DFT results

When monoclinic Sr2FeWO6 is calculated with r2SCAN meta-GGA, the net magnetic moment is 0.00 μB/atom.